Simulation summary

Within hybrid DFT (HSE06), La3RhSe2 (I4/mmm, #139) is found to have a calculated band gap of 0.0 eV. Within TASK, C3HClTe3 (P21/c, #14) is found to have a calculated band gap of 1.2 eV. InAlS2Se (Cmc21, #36) ((010)-plane biaxial strain: +3%) was studied in HSE06+D3, where its calculated band gap equals 2.3 eV. TiPt2SSe5 (Cm, #8) (in the unit cell of HfPt2SSe5) was studied in OFR2, where its calculated band gap equals 0.5 eV.